Task: estimate the HSEsol result for AuCoCaGe2 (I-4m2).
Answer: calculated bandgap energy 0.00 eV